{"formula": "orthorhombic Cl₂Zn(010) surface", "case": "thickness t = 7.8 Å", "xc": "HSE06@PBE", "calculated band gap [eV]": 5.28}
{"formula": "Ti-Ta-Al compound TiTaAl₄", "sg": "#38", "case": "(010) slab, thickness t = 3.9 Å", "xc": "SevenNet-l3i5 (machine-learned potential)", "E_surf [J/m²]": 1.65}
{"formula": "Sn3GeSi2N8", "sg": "Pm", "xc": "PBE", "a [Å]": 8.124, "lattice constant b [Å]": 3.198, "unit-cell parameter c [Å]": 8.365}
{"formula": "BiO₄S₂Y₃", "sg": "#38", "xc": "PBEsol", "maximum phonon frequency at Γ (simulation cell) [cm^-1]": 607.9}
{"formula": "Sc3Al2GaN6", "sg": "R3", "xc": "r2SCAN", "a [Å]": 5.780, "unit-cell parameter c [Å]": 15.58}
{"formula": "rutile (O₂Ti)", "case": "N_O center, doped at 1 in 16, biaxially strained by -1.2% in the (001) plane", "xc": "PBEsol", "remark": "doubtful", "maximum site-projected spin moment [Bohr magnetons]": 0.448}
{"formula": "HgCd2S2Se", "sg": "P3m1", "case": "(11-20) surface, 6.3 Å film", "xc": "PBE+D3(BJ)", "EA [eV]": 4.25}
{"formula": "MoS₃Se₃W₂", "sg": "#8", "case": "atomically thin sheet, 1 ML", "xc": "PBE+D3(BJ)", "remark": "doubtful", "EA [eV]": 3.58}
{"formula": "Bi₂SeTe₂", "sg": "#160", "case": "atomically thin sheet, 2-layer slab", "xc": "r2SCAN", "calculated E_g (direct) [eV]": 0.768, "observed": "bulk Bi2SeTe2 (R-3m): band gap = 0.3 eV"}
{"formula": "Ti-Mo compound TiMo", "sg": "#65", "case": "(010) slab, thickness t = 4.7 Å", "xc": "r2SCAN+SOC", "E_surf [J/m²]": 2.42}
{"formula": "ScZr₂C₃ (scandium zirconium carbide)", "sg": "#139", "case": "neutral Bᵢ center, 30 atoms/cell", "xc": "LDA", "electronic density of states near the Fermi level (within about 0.4 eV) [states/eV per atom]": 0.235}
{"formula": "BiSb3Te6", "case": "neutral Te-on-Sb antisite (site 1 of 3) in a sheet, 20-atom cell, from the pure elements", "xc": "LDA", "E_f [eV]": 0.92}
{"formula": "Al₂NP", "case": "atomically thin sheet", "xc": "HSE06", "EA [eV]": 3.25}
{"formula": "WMo₂Si₆ (tungsten molybdenum silicide)", "sg": "#21", "case": "neutral V_Mo center, 36 atoms/cell", "xc": "r2SCAN", "mean radial displacement of the defect's first coordination shell (positive outward) [Å]": -0.069, "largest displacement of a host atom [Å]": 0.110}
{"formula": "Ga2PAs", "sg": "P-4m2", "case": "neutral P vacancy, 32-atom cell, from the pure elements", "xc": "PBE", "E_f [eV]": 3.09}
{"formula": "Al-Pb compound AlPb", "sg": "#12", "case": "(100) slab, thickness t = 15.8 Å", "xc": "PBEsol", "electronic density of states near the Fermi level (within about 0.2 eV) [states/eV per atom]": 0.492}
{"formula": "TaNbC2", "sg": "P-6m2", "xc": "PET-OMat-S (machine-learned potential)", "frequency of the lowest Γ-point optical mode (negative values denote imaginary frequencies) [cm^-1]": 123.9}
{"formula": "hexagonal close-packed Ag", "xc": "PBE", "electronic density of states near the Fermi level (within about 0.2 eV) [states/eV per atom]": 0.287}
{"formula": "LiMoC2", "sg": "R-3m", "xc": "r2SCAN+rVV10", "electronic density of states near the Fermi level (within about 0.2 eV) [states/eV per atom]": 0.333, "mean Fermi speed [10⁵ m/s]": 4.626}
{"formula": "zinc-blende GeSi(110) surface", "sg": "#216", "case": "9.9 Å film with H-terminated surfaces", "xc": "WC", "EA [eV]": 3.50}
{"formula": "Ta₃W₃C₅ (tantalum tungsten carbide)", "sg": "#8", "xc": "PET-MAD-S 1.6 (machine-learned potential)", "Debye temperature Θ_D from the average sound velocity [K]": 461.1}
{"formula": "In₂GaAs₃ (indium gallium arsenide)", "sg": "#156", "case": "(112̄0) slab, thickness t = 10.7 Å", "xc": "r2SCAN", "EA [eV]": 4.05}
{"formula": "Cu2Sb-type AsFe₂(100) surface", "case": "thickness t = 9.2 Å", "xc": "r2SCAN+rVV10", "remark": "doubtful: it includes the strain energy of another functional's geometry", "E_surf [J/m²]": 1.47}
{"formula": "C₄Hf₂NNbTi₂", "sg": "#44", "xc": "SevenNet-0 (machine-learned potential)", "polycrystalline shear modulus in the Voigt-Reuss-Hill approximation [GPa]": 136.4, "Hill-averaged Young's modulus [GPa]": 348.5, "maximum phonon frequency at Γ (simulation cell) [cm^-1]": 659.0, "mixing energy relative to Hf₂Ti₂NbN₅ and Hf₂Ti₂NbC₅ in the Imm2 structure [meV atom⁻¹]": -35.92, "Poisson's ratio from the Hill-averaged bulk and shear moduli": 0.277, "aggregate compressional wave velocity V_P [km/s]": 7.042}